- ordered In0.5Ga0.5S0.5Se0.5 (P3m1): optB88-vdW calculated VBM–CBM gap 0.58 eV
- Zn3SeTe2 (P3m1): DFT (PBEsol) volume per atom 26.1 Å^3/atom
- CdZnSSe (P3m1), (11-20) surface, 8.1 Å film: LAK ionization potential 6.35 eV
- In6P5Sb (P1), neutral In vacancy (site 6 of 6), 36-atom cell, from the pure elements: DFT (PBEsol) formation enthalpy 3.70 eV
- (110) InGa2P3 surface (Cmc21), t_film = 3.9 Å: DFT (PBEsol) electron affinity (EA) 3.59 eV
- BaSnF4, neutral vacant tin site (VSn) in a sheet, supercell size: 24 atoms: DFT (PBEsol) electron affinity (EA) 4.12 eV
- BaSi2 (P4332): PET-MAD-S 1.6 (machine-learned potential) formation energy -0.44 eV/atom; vs experimental value: BaSi2 (Pnma): formation enthalpy = -36.6 kcal/mol (298 K)
- CsBSe3 (P21/c), (001) surface, 5.9 Å film: DFT (PBE) (remark: doubtful: it includes the strain energy of another functional's geometry) γ_surf 0.13 J m-2
- LiAgCO3 (P21): DFT (PBEsol) effective mass of electrons 0.96 m_e
- LiTi2O4 spinel: DFT (PBE) DOS within ~0.4 eV of E_F 0.339 states/eV per atom
- Ta5AuS (F-43m), tellurium dopant on a sulfur site (TeS), site fraction 1/4: LAK DOS within ~0.4 eV of E_F 0.478 states/eV per atom
- (10-11) hcp Al surface, t_film = 10.9 Å: DFT (PBEsol) work function Φ 4.15 eV; vs experimental value: Al (fcc, Fm-3m): work function = 4.08 eV